Calculated properties

formula, symmetry, functional, result
A-site-ordered perovskite YMn3Al4O12, -, r2SCAN+U, formation enthalpy -2.98 eV atom⁻¹
orthorhombic Y3Ir3Al, Cmcm, r2SCAN, D_calc 10.01 g/cm³; energy above the lowest-energy combination of other phases 3 meV/atom; E_coh 6.29 eV atom⁻¹; DOS(EF) 0.53 per eV per atom